{"compound": "ordered Hf0.5Zr0.5O2", "space_group": "Pc, No. 7", "system": "vacancy–silicon defect pair (V_O–Si_Hf), polar orthorhombic phase, Hf and Zr in alternate (001) planes, charge 0, at a 3-fold site of O, C1 symmetry, atom: the defect's Si, with 3 O and 1 Hf as neighbours", "method": "HSE06 at r2SCAN's lattice", "remark": "the structure may be metastable in r2SCAN", "single-atom (Einstein) wavenumber (stiffest axis, with all other atoms held) [cm-1]": 516}
{"compound": "the reaction SiH3CH3* → SiH2CH3* + H* on Si-terminated Mo3Si(110) precovered with 17.7 Si per nm²", "system": "1.35 nm² cell", "method": "harmonic transition-state theory on r2SCAN+rVV10//rev-vdW-DF2", "remark": "the same calculation in rev-vdW-DF2 missed its lab check on clean surfaces' barriers; the search may have missed a lower arrangement of the layer", "log10 of the forward rate constant in s⁻¹ (200 °C)": 4.4, "log10 of the forward rate constant in s⁻¹ (300 °C)": 5.6, "log10 of the forward rate constant in s⁻¹ (400 °C)": 6.5, "log10 of the reaction probability per collision from the gas (300 °C)": -5.9}
{"compound": "adsorbate-free (100) surface of Si0.5Ge0.5 with p(2×2)-ordered tilted dimers", "system": "Hf atom (in C9H17HfN2; bonded to 2 N and 5 C, and to Ge of the surface) of reacted HfCp(NMe2)3 (split into C9H17HfN2 (on Ge) and C2H6N (on Si)), surface coverage 0.82 nm⁻²", "method": "PBEsol ΔSCF on r2SCAN+rVV10 geometries", "remark": "not checked against measurements; one random arrangement of the alloy; other products may be lower; less sure for a transition metal in a compound", "core-level Hf 4f7/2 binding-energy shift (relative to Hf bonded to 3 N and 5 C in gaseous HfCp(NMe2)3) [eV]": 0.01}
{"compound": "amorphous Ga2O3", "system": "Ga atom (bonded to 5 O; 2.91 Å from the defect) at an O vacancy with one H 2.9 Å away (charge -1; as H on metal; the missing O was bonded to 3 Ga; the metals nearest to the vacant site are Ga at 1.3 Å, Ga at 1.6 Å, Ga at 2.6 Å, Ga at 3.5 Å and Ga at 3.5 Å)", "method": "DFT-r2SCAN", "remark": "not checked against measurements; a learned potential made the glass; metals trap two of the electrons; without the cell's charged background, about 0.2 eV higher per unit of positive charge; with the core hole its sign may differ", "initial-state Ga 1s binding-energy shift (relative to its element's mean in the defect-free film) [eV]": -0.03, "initial-state Ga 1s binding-energy shift (relative to the same atom without the defect) [eV]": 0.09}
{"compound": "α-quartz SiO2(10-10) with 7.6 vicinal silanols per nm², after adsorbing 1.5 HF per nm²", "system": "in-plane supercell area: 1.31 nm2", "method": "r2SCAN+rVV10", "highest occupied level of the slab's upper half (relative to vacuum) [eV]": -8.22, "lowest unoccupied level of the slab's upper half (relative to vacuum) [eV]": -1.54}
{"compound": "the aqueous half-reaction [Cu(C8H4O4)(H2O)5] + e⁻ ⇌ [Cu(C8H4O4)(H2O)2]⁻ + 3 H2O", "system": "ligand, in any protonation state: phthalate", "method": "ωB97M-V/SMD//B3LYP-D4 with no outer waters and a literature proton hydration energy", "remark": "this method missed its lab check; the method's mean absolute error on like measurements is 0.49 V", "standard reduction potential vs SHE [V]": 0.37}
{"compound": "reaction Al(CH3CH(CH2)CH3)3* → Al(CH3CH(CH2)CH3)2* + CH3CH(CH2)CH3* on Al/Cu-terminated θ-CuAl2(101)", "method": "RPBE//rev-vdW-DF2", "remark": "this method puts whole depositions too far uphill", "reaction energy (each species adsorbed separately) [eV]": -0.77}
{"compound": "interface-adjacent H interstitial in the HfO2/GaN(0001) heterostructure", "system": "0.1 Å into the GaN from interface 2, the N face, (000-1), of GaN against HfO2, bonded to 1 N at charge +1, bonded to 3 Hf at charge -1, Fermi level at the VBM of GaN, against H2 molecules", "method": "DFT-r2SCAN", "remark": "one site in one model; the H stays a proton, with its electrons on the stack's own atoms; not checked against measurements", "formation energy (charge 0) [eV]": 1.12}